{"compound": "Ca3MnTa3N8", "space_group": "R-3m", "method": "r²SCAN", "computed SOC-corrected band gap [eV]": 0.00}